| formula | method | remark | migration barrier on the upper terrace, by hopping [eV] | hop barrier for an adatom attached at the step's foot, moving along the step [eV] | step-down diffusion barrier via the hopping mechanism, relative to the upper-edge site [eV] | Ehrlich–Schwoebel barrier for hopping (step-descent saddle energy minus terrace saddle energy) [eV] | step-down diffusion barrier via atomic exchange, relative to the upper-edge site [eV] | Schwoebel barrier for exchange at the step edge (descent saddle less terrace saddle) [eV] |
|---|---|---|---|---|---|---|---|---|
| Mo monomer at a close-packed step on Cu(100) | PBEsol | the same calculation in r2SCAN+rVV10 missed its lab check on barriers; the adatom is metastable, as it's lower once it enters or rearranges the surface | 0.593 | 0.361 | 1.068 | 0.553 | 0.400 | -0.115 |
| lone rhodium adatom at an A step on Rh(111) whose edge has cobalt in every second site | r2SCAN+rVV10 | this method missed its lab check on barriers; the added element's arrangement is assumed | 0.123 | 0.801 | 0.727 | 0.398 | 0.214 | -0.114 |